First-principles data

| Formula | Space group | Case | Theory | Remark | Result |
|---|---|---|---|---|---|
| aqueous-phase oxidation of SiH2(OH)-SnH3 (a model cluster for SiGeSn) with H2O2 at the Si-Sn bond | - | 3 additional explicit water molecules, 1 M etchant, stepwise oxidation | ωB97M-V/C-PCM//B3LYP-D4 | this method missed its lab check; the change with temperature is unreliable; a lower path may exist | log10 of the per-bond transition state theory rate in s⁻¹ at 80 °C in 1 M etchant -1.1 |
| gas-phase reaction Ge(CF3)4 → Ge(CF3)3 + CF3 | - | - | a collision-limit estimate on CCSD(T)//PBE0-D3(BJ) | not checked against measurements | upper-bound log10 k(p→∞) at 200 °C, with k in s⁻¹ -13.7; upper-bound log10 k(p→∞) at 300 °C, with k in s⁻¹ -7.7; upper-bound log10 k(p→∞) at 400 °C, with k in s⁻¹ -3.5 |
| bare W(110) vs. the (0001) face of β-Si3N4 with 6.0 OH and 6.0 NH per nm² | - | initial uptake of tetrakis(dimethylamido)hafnium after the inhibitor acetylacetone (enol) (100 Pa; a full layer wherever it stays), precursor pressure at the surface 10 Pa | transition-state theory on optB88-vdW//r²SCAN+rVV10 (no better than guessing on published processes) | r2SCAN+rVV10 missed its lab check on sticking probabilities; first steps on ideal surfaces, not a film's selectivity; the slab has a lower form; this approach missed its lab check on selectivity; uptake on W(110) may be too high | log10 of the uptake rate on W(110) over that on hydroxylated Si3N4 at 150 °C -20.7; log10 of the uptake rate on W(110) over that on hydroxylated Si3N4 at 250 °C -18.8; log10 of the uptake rate on W(110) over that on hydroxylated Si3N4 at 350 °C -17.4 |
| P21/c-phase ZrO2 with 12.5% of cation sites Al, 6.25% of cation sites Ge and 3.12% of O sites vacant to compensate charge | - | 0 GPa, Zr26Al4Ge2O62 quasirandom supercell, single configuration | GGA-PBEsol | - | mean static relative permittivity at constant strain 20.5; lowest principal static dielectric constant at constant strain 17.8; middle principal static relative permittivity at fixed strain 21.3; greatest principal value of the static relative permittivity tensor at zero strain change 22.3 |
| polar Pca2₁ phase of HfO2 with 6.25 cat.% B and compensating vacancies on 1.56% of O sites | - | 0 GPa, one Hf30B2O63 quasirandom supercell, spatially uniform +P to −P switching, cross-plane oxygen motion through Pbcm | LDA | not checked against measurements | switching barrier E_b 217.2 meV per formula unit; energy offset of the reversed-polarization state from the starting state, without dopant migration 17.9 meV per formula unit; P_s along c (ΔP/2) 72.7 μC/cm² |
| gas-phase EI fragmentation SiFCl3 + e⁻ → [SiCl3]⁺ + F + 2e⁻ | - | - | ωB97M-V//ωB97X-D3(BJ) | not checked against measurements | thermochemical threshold E_th(0 K) 14.39 eV |
| zircon-type ZrSiO4 | - | Sn replacing Zr | r²SCAN | - | Q_Bader(Sn), q = 0 2.71 e; Q_Bader(Sn), q = -2 1.61 e |
| 4H-silicon carbide | P6_3mc, No. 186 | C vacancy neighboring Ga replacing Si, Si at the h site, C at the k site, total moment 1 μB for q = 0 and 0 μB for q = -1, metastable geometry for q = 0 | HISS | this method missed its lab check | acceptor ionization energy (0/-) 2.85 eV; E_CBM - E(0/-) 0.83 eV |
| rock-salt phase of AlN containing 2.08 at.% Mg (cation basis) and 2.08 at.% O (anion basis) | - | 0 GPa, Al47MgN47O quasirandom supercell, single configuration | r²SCAN+rVV10 | the same calculation in HSE06 missed its lab check | calculated E_gap (counting any defect levels) 5.42 eV |
| otherwise H-covered Si(110) | - | reaction BH3(g) → BH2* + H* (dissociative adsorption) at two bonded surface atoms (bare Si and bare Si), 1.25 nm² cell | rev-vdW-DF2//r²SCAN+rVV10 | r2SCAN+rVV10 missed its lab check on barriers; a higher saddle may lie on the way; the saddle covers only a later part of the step | E_a from the start of the path 0.03 eV; transition-state energy relative to the separated reactants -1.68 eV; reverse barrier 0.33 eV |
| aqueous cleavage of the Si-N bond of Si(NH2)3-N(SiH3)2 (a cluster model of silicon nitride) by HO2⁻ (keeping its O-O bond) | - | 3 added explicit waters, c(etchant) = 1 mol/L, along the associative path | r²SCAN-D4/SMD//B3LYP-D4 | this method missed its lab check; ωB97M-V's Si-N barriers are far below those from measured etch rates | ΔG‡ at 25 °C (maximum rise in G from the reactants or any prior minimum) 63.3 kJ/mol; log10 of the per-bond transition state theory rate in s⁻¹ at 25 °C in 1 M etchant 1.7 |
| anion-doped polar o-HfO2 with 3.12% of the anion sites occupied by N and 1.56% of the O sites vacant as charge compensation | - | (111) film, biaxial misfit strain 0%, Hf32O61N2 computational cell, one domain, axis 1 longest, P defined relative to fluorite and pointing along axis 3 | GGA-PBEsol | not checked against measurements | d33,f (clamped film, out-of-plane) -1.39 pm/V |
| β-phase Si3N4 (0001) surface with areal densities of 6.0 NH2/nm² and 6.0 NH/nm² | - | band of the antisymmetric deformation of CH3 bonded to Si (4 modes per cell) at the reacting site after the step N-H* + SiMe3Cl → N-SiMe2Cl* + CH4, in-plane cell area of 1.5 nm² | rev-vdW-DF2 | such values missed their lab check in r2SCAN+rVV10; the product may have lower forms | harmonic freq. (intensity-weighted avg.) 1405 1/cm |
| bond scission of adsorbed CH3CHC(O)CHCHCCH that gives CH2CHC(O)CHCHCCH* and H* on molybdenum (110) | - | - | r²SCAN+rVV10//rev-vdW-DF2 | the same calculation in rev-vdW-DF2 missed its lab check | activation energy from the adsorbed reactant 0.41 eV |
| monoclinic ZrO2 (P21/c) with La on 6.25% of its metal sites, 1.56% of its O sites vacant as charge compensation and an extra 3.12% vacant without it | - | 0 GPa, Zr30La2O61 quasirandom supercell, single configuration | r²SCAN+rVV10 | - | effective coordination number around La 5.6; average first-shell bond length of La 2.391 Å; effective coordination number around Zr 6.4; average first-shell bond length of Zr 2.140 Å; effective coordination number around O 3.3; average first-shell bond length of O 2.145 Å |
| rutile-type TiO2–ZrO2 superlattice with (100) interfaces | - | alternating blocks of 3 and 3 cation layers, unstressed cell, SG P2 | HSE06 on r²SCAN+rVV10 geometries | not checked against measurements | calculated E_gap 3.84 eV |